First-principles data

formula, space group, case, method, result, measured
Li2Al2SeS3, "C2, #5", -, MACE-MPA-0 (machine-learned potential), enthalpy of formation -1.24 eV/atom, -
MgRhSb, "F-43m, #216", -, PET-OMat-S (machine-learned potential), GH 32.72 GPa; E_VRH 87.68 GPa; elastic constant C11 129.8 GPa; elastic constant C12 71.88 GPa; elastic constant C44 35.53 GPa; Poisson's ratio from the Hill-averaged bulk and shear moduli 0.340, -
RuNiMgGa, "F-43m, #216", -, PBEsol, compression modulus 161 GPa, -
WNi2, Immm, -2% biaxial strain in the (001) plane, HSE06, D(E) averaged from about 0.2 eV below to about 0.2 eV above EF 0.376 states/eV per atom; average electron speed at the Fermi level 6.378 10⁵ m/s; energy difference ΔE with respect to the unstrained lattice 16.48 meV per atom; mean in-plane stress σ∥ (positive = tensile) -11.14 GPa, -
AlBP2, "Pmn21, #31", -, r²SCAN, mean atomic volume 15.7 Å³ per atom, -
Sc2SbBi, "P63/mmc, #194", -, HSE06, softest optical mode frequency at q = 0 (negative if unstable) 57.79 cm-1, -
CdCN2, "R-3m, #166", +2.4% shear strain between [11-20] and [1-100], r2SCAN+D3(BJ), total (electronic + ionic) dielectric constant 10.7, -
LiHfRhSi, "F-43m, #216", -, RPA@r2SCAN, enthalpy of formation -0.75 eV/atom, -
SrHfO3, "Cmcm, #63", +1% biaxial strain in the (001) plane, GLLB-SC, calculated bandgap energy 7.12 eV, "unstrained SrHfO3 (cubic perovskite, Pm-3m): band gap 6.1 eV"
Ta2Ti2CN3, "Pm, #6", on the lattice of Ta2W2CN3, r²SCAN, D(E) averaged from about 0.2 eV below to about 0.2 eV above EF 0.319 states/eV per atom; degree of spin polarisation around EF 12.30 %; highest spin magnetic moment among all atomic sites 0.587 μ_B, -
Hf3Te2SeH3I3, Cm, -, TASK, orientationally averaged effective hole mass (harmonic average) 0.631 m₀, -
Hf4N2AsTe, "P-6m2, #187", -, r²SCAN, phonon-limited basal-plane resistivity at 300 K 49.38 micro-ohm cm; phonon-limited resistivity along the c axis at 300 K 39.10 micro-ohm cm; electron-phonon coupling strength λ 0.610; electron mean free path λ (300 K) 4.131 nm, -
ZrTaV2Ge2, "P4mm, #99", -, LAK, mean atomic volume 16.5 Å³ per atom, -
Co2PdPt, P4/mmm, -, MACE-MPA-0 (machine-learned potential), mean atomic volume 13.5 Å³ per atom, -
wurtzite GaN, P63mc, -1.2% uniaxial strain along [1-100], PBEsol, "energy difference ΔE with respect to the unstrained lattice 1.499 meV per atom; σ (uniaxial, tension positive) -3.417 GPa", -
Ga2AlBP4, P3m1, -, HSE06, calculated bandgap energy 1.40 eV, -